Calculated properties

With PBE, we obtain for an Al substitutional on Mn (Al(Mn)) in KMn₂As₂ in I4/mmm (1 in 10) a substitution energy of -0.39 eV.

Calculations on a Cu substitutional on Sn (Cu(Sn)) in alpha-tin monoxide in P4/nmm (1 in 16) with LDA (remark: doubtful: it includes the strain energy of another functional's geometry) yield a substitution energy of 2.07 eV.

With PBEsol, we obtain for a Ge substitutional on As (Ge(As)) (next to 2 Al and 2 Ga) in AlGaAs₂ in I4̄m2 (1 in 16) (remark: doubtful) a substitution energy of 1.43 eV.

With optB86b-vdW, we obtain for a Sn substitutional on In (Sn(In)) in InAs (indium arsenide) in Pa3̄ (1 in 16) (remark: doubtful: it includes the strain energy of another functional's geometry) a substitution energy of 0.43 eV.

With PET-OMAD-S (machine-learned potential), we obtain for a Nb substitutional on Ti (Nb(Ti)) in TiNiSi₂ in Pmmm (1 in 8) a substitution energy of 0.57 eV.

With MACE-MPA-0 (machine-learned potential), we obtain for Bi substituting for Hg in Cu2HgBr4 in I-42m (1 in 5) a substitution energy of 0.22 eV.

Calculations on Cl substituting for Se (next to 3 Ta) in TaMoSe4 in P-6m2 (1 in 16) with PBE+D3(BJ) yield a substitution energy of -0.99 eV.

With MACE-MPA-0+D3(BJ) (machine-learned potential), we obtain for Pb substituting for Al in GaAlO3 in P-1 (1 in 6) a substitution energy of 6.74 eV.

Calculations on a Sb substitutional on Si (Sb(Si)) (6-fold site) in Ge₃Si₃N₈ in Imm2 (1 in 6) with LDA (remark: doubtful: it includes the strain energy of another functional's geometry) yield a substitution energy of 6.71 eV.

Calculations on a P substitutional on C (P(C)) (5-fold site) in rhombohedral aluminum carbide (under +1.5% of biaxial strain in the (0001) plane, 1 in 12) with AM05 (remark: doubtful: it includes the strain energy of another functional's geometry) yield a substitution energy of 1.45 eV.

Calculations on an O substitutional on N (O(N)) in Ti₂CN in Pmmn (1 in 8) with SevenNet-0 (machine-learned potential) yield a substitution energy of -1.89 eV.

Calculations on a vanadium substitutional on Zr in a sheet of TiZrNTe₂ (1 in 7) with r2SCAN+D3(BJ) (remark: doubtful: it includes the strain energy of another functional's geometry) yield a substitution energy of 1.64 eV.